Computed values

When the (100) facet of tetragonal Li2AgAsS4 [I-42m] (8.3 Å film) is calculated with HSE, the ionisation energy is 6.48 eV.
When the point defect Ge_Si (site 6 of 8) in rhombohedral Mo2Co2Ni3Si8 [R3m] (1 in 24) is calculated with PET-OMAD-S (machine-learned potential), the ΔE_sub is 0.30 eV.